Compound  Space group  Case  Functional  Remark  Result
BaMnCoP2  I-4m2  -  DFT (r2SCAN)  without LO-TO splitting  maximum zone-center phonon frequency (no LO-TO splitting) 430 cm-1
YNbO4  P2/c  -1.2% uniaxial strain along [100]  CHGNet 0.3.0 (machine-learned potential)  -  strain energy Es 1.090 meV atom⁻¹; uniaxial stress (tension positive) -2.263 GPa
Heusler Fe2SnTi  Fm-3m  applied [001]–[110] shear of +3.6%  MACE-MPA-0 (machine-learned potential)  without LO-TO splitting  maximum zone-center phonon frequency (no LO-TO splitting) 253 cm-1
In3LaY2  P4/mmm  -  PET-OMat-S (machine-learned potential)  -  GH 17.48 GPa; E_VRH 47.36 GPa; second-order elastic constant C11 57.49 GPa; second-order elastic constant C12 52.92 GPa; second-order elastic constant C13 50.95 GPa; second-order elastic constant C33 64.52 GPa
BaCuAlSi2  I-4m2  -  HSE12s  -  theoretical Eg 0.00 eV
GeMoSi  I4mm  -  DFT-PBEsol  -  Debye temperature from elastic constants 632.6 K
AgInLa6Zn4  I4/mmm  uniaxial [001] strain of +2.4%  HSE12  -  atomic volume 28.2 A^3/atom
AuCu3Li2  P4/mmm  -  optPBE-vdW  without LO-TO splitting  maximum zone-center phonon frequency (no LO-TO splitting) 414 cm-1